Computed values

| Crystal | Symmetry | Case | Method | Maximum displacement of a host atom from its unrelaxed position [Å] |
|---|---|---|---|---|
| AlB2-type manganese diboride | P6/mmm, #191 | neutral H interstitial, periodic cell with 24 atoms | r2SCAN meta-GGA | 0.040 |